First-principles data

Formula & Symmetry & System & Method & Computed bandgap energy [eV] \\
\hline
NaAg2Br2I & P3m1 & +3% biaxial strain in the (11-20) plane & PBE & 1.24 \\